Task: estimate the rev-vdW-DF2 result for the band of the Si-O stretch of OH bonded to Si (mixed with the bend of OH bonded to Si; the lower in wavenumber of 2 such; one mode per cell) at the reacting site before the step O-HfCl2(OH)* + H2O → O-HfCl(OH)2* + HCl (earlier: HfCl4 binds at O-H and loses Cl as HCl, then H2O replaces the grafted group's Cl with OH, releasing HCl) on Q³ α-cristobalite SiO₂(101) surface (4.9 SiOH nm⁻²) (in-plane cell area of 1.6 nm²) (remark: not checked against measurements).
Answer: infrared band strength per cell for out-of-plane polarisation 45 km/mol